Computed values

crystal  space group  case  method  remark  result
MoW3  R-3m  -  WC  -  DOS within ~0.4 eV of EF 0.518 states/eV per atom
ScAg2Al  Fm-3m  -  GGA-PBEsol  -  DOS within ~0.4 eV of EF 0.381 states/eV per atom
MgInNb6  P-4m2  2 + 2 superlattice  WC  doubtful: the average over energy may be far from the value at the Fermi level itself, and can even change the other way  DOS within ~0.4 eV of EF 1.293 states/eV per atom
TiNbCu2Al4  P-4m2  -  LAK  -  DOS within ~0.4 eV of EF 0.708 states/eV per atom
ordered NiSe0.5S0.5  P-6m2  (1+1) SL  r2SCAN+rVV10  -  DOS within ~0.4 eV of EF 0.704 states/eV per atom
ZrTi2VSi2Ge2  Pmmm  (2+2) SL  r2SCAN+rVV10  -  DOS within ~0.4 eV of EF 0.551 states/eV per atom
HfScV2Al4Sb4  C222  (1+1) SL  GGA-PBE  -  DOS within ~0.4 eV of EF 0.559 states/eV per atom
LaGdGe2Sn2  I-4m2  (1+1) SL  LDA+U  doubtful  DOS within ~0.4 eV of EF 0.463 states/eV per atom; spin polarization near the Fermi level -1.43 %
titanium nitride  P63/mmc  -  GGA-PBE  -  DOS within ~0.4 eV of EF 0.387 states/eV per atom
HfTaNbC3  P3m1  -  WC  -  DOS within ~0.4 eV of EF 0.282 states/eV per atom
FeNiB2  Amm2  -  SCAN  -  DOS within ~0.4 eV of EF 0.286 states/eV per atom; spin polarization near the Fermi level 14.52 %; largest atomic spin magnetic moment 1.428 μ_B
Ga2NP  P3m1  -  PBE+SOC  -  DOS within ~0.4 eV of EF 0.073 states/eV per atom